Calculated properties

formula; space group; functional; result
BaRu(BO3)2; R-3; r²SCAN; "field gradient Vzz (Ba) -4.67 ×10²¹ V/m²; field gradient's asymmetry (Ba) 0.00; quadrupole coupling size (Ba) 26.6 MHz; highest NQR line (Ba) 13.3 MHz; field gradient Vzz (Ru) -21.0 ×10²¹ V/m²; field gradient's asymmetry (Ru) 0.00"
Y3ZnTe2; #71; r2SCAN+rVV10; "field gradient Vzz (Zn) 4.68 ×10²¹ V/m²; field gradient's asymmetry (Zn) 0.77; quadrupole coupling size (Zn) 13.8 MHz; highest NQR line (Zn) 3.79 MHz; field gradient Vzz (Te) 3.51 ×10²¹ V/m²; field gradient's asymmetry (Te) 0.59"
K2CdNiF6; #225; r2SCAN+U; "field gradient Vzz (K) 0.00 ×10²¹ V/m²; field gradient Vzz (Cd) 0.018 ×10²¹ V/m²; field gradient's asymmetry (Cd) 0.00; field gradient Vzz (Ni) 0.00 ×10²¹ V/m²; field gradient Vzz (F) 8.95 ×10²¹ V/m²; field gradient's asymmetry (F) 0.00"
BaY2Si2S8; #9; r²SCAN; "field gradient Vzz (Ba) 5.78 ×10²¹ V/m²; field gradient's asymmetry (Ba) 0.49; quadrupole coupling size (Ba) 33.0 MHz; highest NQR line (Ba) 17.1 MHz"